DFT results

Formula; Symmetry; Case; Theory; Remark; Result
rhombohedral Sn₄Bi₂P; No. 166; -; PBEsol; -; "DOS near EF (about ±0.2 eV) 0.451 states/eV per atom; arithmetic mean of the Voigt and Reuss shear moduli 21.33 GPa; Young's modulus (Voigt–Reuss–Hill average) 55.92 GPa; elastic tensor component C11 82.43 GPa; elastic tensor component C12 37.27 GPa; elastic tensor component C13 36.38 GPa"
SrScPd2Al; I-4m2; (100) surface, 8.5 Å film; HSE06; doubtful; DOS near EF (about ±0.2 eV) 0.601 states/eV per atom
tetragonal SrPtCuAs₂; No. 129; (1 0 0) slab, 6.5 Å slab; r²SCAN+SOC; -; DOS near EF (about ±0.2 eV) 0.514 states/eV per atom
ScRuIn; -; (10-10) film, thickness t ≈ 11 Å (ordered-cell indices); HSE03; -; DOS near EF (about ±0.2 eV) 0.586 states/eV per atom
tetragonal In₄SbSe₃; No. 139; -; r²SCAN-L; -; DOS near EF (about ±0.2 eV) 0.372 states/eV per atom
tetragonal ZrV₄Ru₅; No. 123; (1 1 0) slab, 4.2 Å slab; r2SCAN; doubtful; DOS near EF (about ±0.2 eV) 1.008 states/eV per atom
orthorhombic V₄WRu; No. 65; (1 0 0) slab, 8.4 Å slab; r2SCAN; -; DOS near EF (about ±0.2 eV) 0.857 states/eV per atom
tetragonal BaNbRhAs₂; No. 119; (1 0 0) slab, 10.2 Å slab; WC; -; DOS near EF (about ±0.2 eV) 0.589 states/eV per atom
hexagonal Co₄PtNi; No. 191; (112̄0) slab, 6.0 Å slab; r2SCAN; -; "DOS near EF (about ±0.2 eV) 0.769 states/eV per atom; spin polarization near EF -66.25 %; largest local spin magnetic moment μ_spin 2.102 Bohr magnetons"
orthorhombic IrAlO₄; No. 65; (1 0 0) slab, 9.3 Å slab; LDA; -; DOS near EF (about ±0.2 eV) 0.483 states/eV per atom
monoclinic Si₃C₂Ge; No. 8; -; LDA; -; DOS near EF (about ±0.2 eV) 0.179 states/eV per atom
monoclinic Sc₅SiS₅; No. 12; (1 0 0) slab, 11.0 Å slab; PBEsol; -; DOS near EF (about ±0.2 eV) 0.291 states/eV per atom
tetragonal VCo₃Ga₂; No. 123; -; AM05; -; DOS near EF (about ±0.2 eV) 0.734 states/eV per atom
Zr4PtCu; P4/mmm; (110) surface, 7.0 Å film; r2SCAN; -; DOS near EF (about ±0.2 eV) 1.217 states/eV per atom
tetragonal LaAu₄; No. 139; -; PBEsol; -; "DOS near EF (about ±0.2 eV) 0.366 states/eV per atom; arithmetic mean of the Voigt and Reuss shear moduli 19.37 GPa; Young's modulus (Voigt–Reuss–Hill average) 55.04 GPa; elastic tensor component C11 158.8 GPa; elastic tensor component C12 112.7 GPa; elastic tensor component C13 86.81 GPa"
MoNi₂Zn; -; (110) film, approx. thickness 7 Å, W instead of the outermost Mo; r2SCAN; -; DOS near EF (about ±0.2 eV) 0.638 states/eV per atom